Simulation summary

[r2SCAN] NiCo in No. 166: elastic constant C11 = 403 GPa, elastic constant C12 = 156 GPa, elastic constant C13 = 113 GPa, elastic constant C33 = 430 GPa, elastic constant C44 = 91.0 GPa, elastic constant C14 = 42.8 GPa
[r²SCAN+U] Co₂Ag₄F₉ in No. 15: magnetic moment per atom = 0.5 μB per atom